DFT results

- rhombohedral BaMg(CO3)2 (R-3), Mg monovacancy: r2SCAN with HSE06 band edges 0–0 transition energy for electron capture starting from charge state -1 4.30 eV, relaxation energy E_rel (electron capture, initial charge -1) 1.53 eV, mean phonon energy ħω for electron capture at q = -1 91 meV, classical activation energy for non-radiative electron capture by a centre of charge -1 1.25 eV, E_em (radiative e⁻ capture, initial charge -1) 2.77 eV, emission bandwidth at 300 K for electron capture by a center of charge -1 0.91 eV
- orthorhombic nickel titanium oxide (NiTi2O5) (Cmcm), (100) slab, terminated by NiTi2O5 over NiTi2O5, from the bulk band edges: r2SCAN+U CBM depth below vacuum 3.8 eV
- monoclinic B4C (Cm), (001) slab, terminated by 2 B over 2 B, 2 B and B, from the bulk band edges: DFT-HSE06 IP 6.6 eV
- gallium arsenide (GaAs), vacancy-assisted diffusion of substitutional N on As sites, -1 charge state: DFT-r2SCAN (remark: The lowest form's or the saddle's largest moves, in the smaller cell and then in HSE06, add up to over 0.8 Å, so HSE06's value is less sure) migration barrier for 3D percolation 2.15 eV, highest solute-jump saddle-point energy E_sp 2.11 eV